compound & symmetry & case & theory & remark & result \\
\hline
VWCu2 & Cmmm & - & rMS-RPBEl & - & volume 13 Å³ per atom \\
Zn$_{2}$N & Pnnm & - & LDA & - & density of states within about 0.2 eV of the Fermi level 0.347 states/eV per atom \\
TaGeP & P4/nmm & - & HISS & - & volume 16 Å³ per atom \\
InGa2Te2Se & Cm & -3% biaxial strain in the (001) plane & r²SCAN+D3(BJ) & - & longest distance from Se to its first shell of neighbours 2.648 Å \\
ordered W$_{0.5}$Mo$_{0.5}$Al & Pm & - & rSCAN & doubtful: it includes the strain energy of another functional's geometry & formation energy -0.1 eV per atom \\
ordered Zr$_{0.25}$Ti$_{0.75}$S$_{2}$ & R-3m & - & WC & - & formation energy -1.5 eV per atom \\
SrZn2GaGe & Imm2 & - & GGA-PBEsol & - & bulk modulus 60 GPa \\
CdZn$_{3}$GeO$_{6}$ & R3m & - & vdW-DF2 & - & formation energy -1.4 eV per atom \\